Computed values

Formula	Symmetry	Method	Theoretical VBM–CBM gap [eV]
PCl$_5$	#14	LC-ωPBE	9.65